Simulation summary

Crystal & System & Theory & Remark & Bader charge of Ta (ground state) [e] & Bader charge of Ta (with the core hole, counting its charge) [e] & Range of the initial-state Ta 4f7/2 shifts over the like atoms (highest less lowest) [eV] \\
\hline
clean Ta(110) surface & surface Ta atom (bonded to H and 10 Ta, and to C of the adsorbate; level with the adsorbate-free surface's top heavy atom; one of 3 alike) beside reacted GaMe3 (split into CH3Ga (on Ta) and 2 × CH3 (on Ta)), coverage 0.81 per nm² & r2SCAN on r2SCAN+rVV10 geometries & other products may be lower & 0.11 & -0.59 & 0.05 \\